ZnNiGaAl in P4mm | MS0 | calculated band gap 0.00 eV